Calculated properties

compound	system	functional	lowest Zr–Cl Wiberg bond index	largest Wiberg index of any bond between zirconium and chlorine	Wiberg bond index for Zr–O(aqua)
aqueous-phase [ZrCl₅(H₂O)]−	singlet state, octahedral geometry	ωB97M-V/SMD//B3LYP-D4 with no outer waters	0.74	0.88	0.32